| Crystal | Symmetry | Case | Theory | Remark | ω_max(Γ) [cm^-1] |
|---|---|---|---|---|---|
| B₃N₂P | I4̄m2, no. 119 | (110) in-plane biaxial strain of -0.75% | PBEsol | without LO-TO splitting | 1046 |
| Ti3Cu4 | I4/mmm | -0.5% uniaxial strain along [001] | r2SCAN | without LO-TO splitting | 323 |
| KAg2RhF6 | R-3 | on the lattice of RbAg2RhF6 | r2SCAN | without LO-TO splitting | 497 |
| Cd₂HgZnTe₄ | P3m1, no. 156 | shear strain of +4.5% between the [0001] and [112̄0] directions | Stillinger-Weber (force field) | without LO-TO splitting | 262 |
| MgZn2Se3 | P-4m2 | - | PBEsol | without LO-TO splitting | 341 |
| La₂PdCuGe₂ | P6̄m2, no. 187 | at 1.5 GPa | r2SCAN | without LO-TO splitting | 233 |
| La₂PtCu | Amm2, no. 38 | (100) biaxial strain, ε∥ = -3.6%, ε⊥ = 0 | PBEsol | without LO-TO splitting | 157 |
| Zr₂O | P3̄m1, no. 164 | - | HISS | without LO-TO splitting | 431 |
| Zn₅Pb | R32, no. 155 | - | HSE06 | without LO-TO splitting | 169 |
| RbBrF2 | P63/mmc | +2% biaxial strain in the (0001) plane | HISS | without LO-TO splitting | 520 |
| Sc₆InGaN₈ | R3m, no. 160 | - | r2SCAN | without LO-TO splitting | 671 |
| InSiTe₃ | P3̄1m, no. 162 | - | r2SCAN+D3(BJ) | without LO-TO splitting | 490 |
| Ba₂SrCaS₄ | P2/m, no. 10 | +0.75% uniaxial deformation along [100] | r2SCAN | without LO-TO splitting | 251 |
| IrIn₂ | C2/m, no. 12 | (001) biaxial strain, ε∥ = +4.5%, ε⊥ = 0 | MACE-MPA-0 (machine-learned potential) | without LO-TO splitting | 136 |
| BaAgSeF | P4/nmm | +3% uniaxial strain along [100] | HSE06 | without LO-TO splitting | 256 |
| ZrRhPdAg | Pmmm, no. 47 | - | r2SCAN | without LO-TO splitting | 209 |